We ran rVV10 on monoclinic ZrSe2I2 [C2/m] ((001)-plane biaxial strain: +2%) and found that its minimum optical phonon frequency ω_min at the Γ point (imaginary modes negative) is 40.08 cm-1.
When rhombohedral ordered CdS0.5Se0.25Te0.25 [R3m] (+1.5% [1-100] uniaxial strain, lateral dimensions fixed) is calculated with PET-OMAD-S (machine-learned potential), the minimum optical phonon frequency ω_min at the Γ point (imaginary modes negative) is 24.96 cm-1.
We ran PBEsol on InGaAl2N4 [P-42m] (+2.4% biaxial strain in the (110) plane) and found that its minimum optical phonon frequency ω_min at the Γ point (imaginary modes negative) is 153.9 cm-1, its directionally averaged lattice thermal conductivity κL at 300 K is 67.83 W/(m·K), its in-plane (⊥ c) lattice thermal conductivity at 300 K is 73.72 W/(m·K), its c-axis component of the lattice thermal conductivity tensor at 300 K is 56.03 W/(m·K) and its average lattice thermal conductivity of the isotopically pure crystal at 300 K is 68.90 W/(m·K).
When LaSc3S4 [Pm-3m] (+0.75% biaxial strain in the (001) plane) is calculated with r²SCAN, the minimum optical phonon frequency ω_min at the Γ point (imaginary modes negative) is 93.28 cm-1.